Simulation summary

ZnInGaO₄ (indium gallium zinc oxide) (space group R3m) by evGW0 => computed band gap 3.94 eV [measured: ZnInGaO4 (R-3m): band gap = 3.5 eV (single crystal)]
LiNbO3-type ScFeO₃ by r²SCAN => computed band gap 2.07 eV
La₂GeS (space group I4₁/amd) by HSE => computed band gap 0.00 eV
AlCdCuTe₃ (space group Cc) by HSE => computed band gap 1.53 eV
NaCl-type barium telluride by r2SCAN+rVV10 => computed band gap 1.91 eV
Cu2MgSnSe4 (space group I-4) by DD-RSH-CAM with spin-orbit coupling => computed band gap 1.27 eV
InZnAgSe₃ (space group I-42d) by r2SCAN+rVV10 => computed band gap 0.70 eV
NbLa₃O₇ (space group Cmcm) by HSE => computed band gap 4.46 eV [measured: NbLa3O7 (phase not stated): band gap = 3.9 eV (powder)]
Pb2MgTeO6 (space group Fm-3m) by HSE => computed band gap 4.22 eV
Zn₃HgS₄ (space group P-43m) by HSE => computed band gap 2.44 eV
WBi₁₅Y₁₆O₄₈ (space group R3) by r²SCAN => computed band gap 1.17 eV
ReZr₇Hf₈O₃₂ (space group P1) by HSE => computed band gap 3.15 eV
MgZrO₃ (magnesium zirconate) (space group R-3) by HSE => computed band gap 6.23 eV
K₁₆Na₁₆GeO₄₈Te₁₅ (space group P3) by HSE => computed band gap 4.74 eV
In₇La₂₄BO₄₈ (space group Cm) by r2SCANh => computed band gap 3.81 eV
LuLiCs₂Cl₆ (space group Fm-3m) by HSE => computed band gap 6.76 eV
GaCd₂CuS₄ (space group Pmn2₁) by HSE => computed band gap 1.95 eV
Ru₂BiO₆ (space group P-31m) by HSE => computed band gap 0.74 eV
CuPt-ordered GaAlAs2 (space group R3m) by HSE => computed band gap 1.69 eV
MnCa₉Ba₁₇O₂₇ (space group P3m1) by PBE0 => computed band gap 4.10 eV
Ga₂Mg₂SrN₄ (space group Cm) by HSE => computed band gap 3.01 eV
3R-zirconium dichloride by HSE => computed band gap 1.39 eV
Hf₅Ge₃O (space group P6₃/mcm), no spin by r²SCAN => computed band gap 0.00 eV
ZnIn2Se4 (space group I-4) by DD-r2SCANH with spin-orbit coupling => computed band gap 2.13 eV [measured: band gap = 1.82 eV (defect chalcopyrite, 298 K)]
Bi31FeO32Se16 (space group P4mm) by HSE => computed band gap 1.01 eV
Cd₂Ti₄N (space group Fd-3m) by r²SCAN => computed band gap 0.00 eV
Sr₂CaP₂O₈ (space group R-3m) by HSE => computed band gap 7.41 eV
ZrH2As2O6 (space group P-3m1) by HSE => computed band gap 6.07 eV
Sr₃Ga₃NbSi₂O₁₄ (SNGS) (space group P321) by HSE => computed band gap 5.35 eV
Bi8VSb7O32 (space group P-1), start: HSE06 by G0W0@HSE06 with spin-orbit coupling => computed band gap 3.22 eV
chalcopyrite magnesium germanium phosphide by evGW0 => computed band gap 2.40 eV [measured: MgGeP2 (sphalerite, F-43m): band gap = 2.0 eV]
BiK₃As₆Se₁₂ (space group P-3) by HSE => computed band gap 2.14 eV